Calculated properties

T′-Nd2CuO4 in I4/mmm, on the r2SCAN+D3 structure / HSE06 hybrid DFT (remark: on the structure from r²SCAN+D3, of the electrons alone, at long wavelengths) / refractive index n: 2.17 / birefringence δ: 0.265
perovskite RbMnF3 in Pm-3m, on the r2SCAN+D4 structure / HSE06 hybrid DFT (remark: on the structure from r²SCAN+D4, of the electrons alone, at long wavelengths) / refractive index n: 1.51 / birefringence δ: 0.000; vs lab value: refractive index 1.478 (at 589 nm)
β-gallium oxide, at the r²SCAN equilibrium geometry / HSE06 hybrid DFT (remark: on the structure from r²SCAN, of the electrons alone, at long wavelengths) / refractive index n: 1.89 / birefringence δ: 0.0363; vs lab value: refractive index 1.84 (single crystal, at 980 nm, lower of two values)
LiMgVO4 in Cmcm / HSEsol (remark: of the electrons alone, at long wavelengths) / refractive index n: 1.82 / birefringence δ: 0.0264
BaGa2Si2O8 in C2/c, r2SCAN+rVV10 optimized structure / r2SCAN meta-GGA (remark: of the electrons alone, at long wavelengths) / refractive index n: 1.65 / birefringence δ: 0.0180
CsCl-type cesium iodide, r2SCAN+rVV10 optimized structure / r2SCAN+rVV10 with independent particles and HSE06's gap, at 589 nm / refractive index n: 1.88 / birefringence δ: 0.000; vs lab value: refractive index 1.788 (undoped)
α-Bi2O2(SeO3) in Aem2, on the r2SCAN+D4 structure / r2SCAN meta-GGA (remark: of the electrons alone, at long wavelengths) / refractive index n: 2.18 / birefringence δ: 0.124
lithium triniobate in P21/c, r2SCAN-D4 optimized structure / r2SCAN meta-GGA (remark: of the electrons alone, at long wavelengths) / refractive index n: 2.28 / birefringence δ: 0.104